crystal	case	theory	remark	result
Pca2_1 HfO$_2$ (011) slab in vacuum (8 cation layers)	polar axis: c, cell: 1x2 (74 Å²), adsorbates: OH⁻ (positive face) and H⁺ (negative face), pairs per cell: 1	r2SCAN+rVV10	not checked against measurements	interlayer relaxation between cation layers 1 and 2 relative to the bulk (numbered from the positive polar surface) -23.9 %; interlayer relaxation between cation layers 2 and 3 relative to the bulk (numbered from the positive polar surface) 12.9 %; interlayer relaxation between cation layers 3 and 4 relative to the bulk (numbered from the positive polar surface) -4.4 %; interlayer relaxation between cation layers 4 and 5 relative to the bulk (numbered from the positive polar surface) 4.3 %; interlayer relaxation between cation layers 5 and 6 relative to the bulk (numbered from the positive polar surface) -4.0 %; interlayer relaxation between cation layers 6 and 7 relative to the bulk (numbered from the positive polar surface) 7.5 %
Pca2_1 ZrO$_2$ (100) slab in vacuum (6 cation layers)	polar axis [001], Cl-substituted surfaces, 1 O per 26 Å² on each face exchanged for 2 Cl apiece	r2SCAN+rVV10	not checked against measurements	cation layer 1–2 spacing change vs. bulk (layer 1 at surface, avg. of both sides) -5.3 %; cation layer 2–3 spacing change vs. bulk (layer 1 at surface, avg. of both sides) -0.7 %; cation layer 3–4 spacing change vs. bulk (layer 1 at surface, avg. of both sides) -0.3 %